First-principles data

When a Si dangling bond (backed by three Si, a model of the Pb1 centre) near the interface of interface between SiO2 and Si(001) (interface 2, 0.7 Å on the Si side, Fermi level at the Si valence-band top, referenced to H2 molecules) is calculated with DFT-r2SCAN (remark: one site in one model; not checked against measurements), the formation energy in charge state +1, referenced to the H-passivated site is 1.54 eV, the formation energy in charge state 0, referenced to the H-passivated site is 1.16 eV and the formation energy in charge state -1, referenced to the H-passivated site is 1.85 eV.

When an undercoordinated O with one Al neighbor near the interface of amorphous Al2O3 on monolayer WSe2 (1.2 Å into the amorphous Al2O3 from interface 2, Fermi level at the VBM of monolayer WSe2, against H2 molecules) is calculated with r²SCAN+rVV10 (remark: one site in one model; not checked against measurements), the formation energy in charge state 0, referenced to the H-passivated site is 2.87 eV.

We ran HISS on a Si dangling bond (backed by three Si) near the interface of HfO2/SiO2 on Si(001) (model 2) (0.8 Å into the Si from interface 1, the upper (001) face of Si against SiO2, Fermi level at the VBM of Si, against H2 molecules) (remark: one site in one model; not checked against measurements) and found that its formation energy in charge state +1, referenced to the H-passivated site is 1.09 eV, its formation energy in charge state 0, referenced to the H-passivated site is 1.24 eV and its formation energy in charge state -1, referenced to the H-passivated site is 2.40 eV.

We ran DFT-HSE06 on a Ga dangling bond (backed by three N) near the interface of Si3N4 on the polar faces of GaN (0.6 Å into the GaN from interface 1, the Ga face, (0001), of GaN against Si3N4, Fermi level at the VBM of GaN, against H2 molecules) (remark: one site in one model; the defect moves or rebonds away from this site; not checked against measurements) and found that its formation energy in charge state -1, referenced to the H-passivated site is 3.44 eV.